DFT results

[rev-vdW-DF2] S(ads) on the Pd (111) facet, S areal density 1.7 nm⁻², minimum-energy site: frequency ν of the softest of the three localized S modes with the host held fixed = 240 cm-1, vibrational wavenumber of S in the frozen host (intermediate mode of three) = 242 cm-1, highest of the three S normal-mode frequencies in a rigid host = 326 cm-1
[rev-vdW-DF2] transition state for S diffusion into the stepped Mo(321) surface, S at 1.8 atoms/nm², between the most stable on-surface site and the most stable site in the 2.15–4.3 Å subsurface region (remark: rough, as the saddle is mainly a motion of other atoms; the saddle leads to a state with a displaced host atom): frozen-host vibration frequency of the sulfur atom for the softer of its two modes transverse to the path = 228 cm-1, wavenumber ν̃ of the higher of two localised S modes across the path in a static lattice = 458 cm-1